Computed values

* adsorbate-free W(110) surface, ordered monolayer of the phosphonic acid C6H7O3P (R-PO(OH)2 → RPO3H* + ½ H2, R = phenyl), 3.54 molecules per nm², 1 per cell: rev-vdW-DF2 (remark: this kind of calculation missed its lab check; such changes were mostly too negative) work function change upon coating -2.27 eV
* adsorbate-free Cu(111) surface, ordered monolayer of the alkyne C8H6 (R-C≡CH → RCC* + ½ H2, R = phenyl), 5.21 molecules per nm², 2 per cell: rev-vdW-DF2 (remark: this kind of calculation missed its lab check; such changes were mostly too negative) work function change upon coating -1.84 eV
* bare Mo(110), ordered monolayer of the phosphonic acid C6H6F9O3P (R-PO(OH)2 → RPO3H* + ½ H2, R = 1H,1H,2H,2H-perfluorohexyl), 2.86 molecules per nm², 1 per cell: BEEF-vdW on rev-vdW-DF2 geometries (remark: this kind of calculation missed its lab check; such changes were mostly too negative) work function change upon coating -0.66 eV
* adsorbate-free monoclinic HfO2(001) surface, ordered monolayer of the sulfonic acid C4H10O3S (R-SO3H → RSO3* + H*, R = butyl, H* on a surface anion), 3.79 molecules per nm², 1 per cell: r²SCAN+rVV10 on rev-vdW-DF2 geometries (remark: this kind of calculation missed its lab check; such changes were mostly too negative) Φ_coated − Φ_uncoated (step in E_vac at zero band bending) -1.39 eV